Calculated properties

With DFT-r2SCAN, we obtain for tetragonal diplatinum silicide (I4/mmm) (under an applied pressure of 7.5 GPa) a lattice parameter along the a axis of 3.915 Å, a lattice parameter c of 5.873 Å, a density of 15.43 g/cm3, a nearest-neighbor distance averaged over all atoms of 2.447 Å, a minimum first-shell coordination distance d_min of Si of 2.447 Å and a d_max from Si to its first coordination shell of 2.447 Å. In experiments on Pt2Si (I4/mmm) at ambient pressure, the density is 16.268 g/cm³ (X-ray). In experiments on Pt2Si (tetragonal, I4/mmm) at ambient pressure, a = 3.93, c = 5.91 Å.
With PBEsol+D3, we obtain for zincblende cadmium(II) sulfide (F-43m) (+2.4% biaxial strain parallel to (001), zero out-of-plane strain) an average electron effective mass of 0.12 m_0. When unstrained CdS (hexagonal, P63mc) is measured, the electron mass is 0.21 m_e.
Calculations on beta-Sn (I41/amd) (at 1 GPa) with LDA+SOC yield a mean density of states in a window of roughly ±0.2 eV centred on EF of 0.442 states/eV per atom and an average Fermi velocity of 13.04 10⁵ m/s.
Calculations on hexagonal strontium digallide (P6/mmm) with DFT-PBE yield an average volume per atom of 26.6 Å³ per atom.